## GeSi₅ (R3, rhombohedral), neutral antisite germanium on the silicon sublattice (site 6 of 6), 48-atom host supercell
r2SCAN0 results
calculated widest gap near the Fermi level: 1.678 eV
calculated gap between filled and empty levels: 1.678 eV

## (10-10)-oriented Bi₂AsSe surface (R-3m, rhombohedral), 10.6-Å-thick slab
DFT-HSE06 results
density of states within about 0.2 eV of the Fermi level: 0.225 states/eV per atom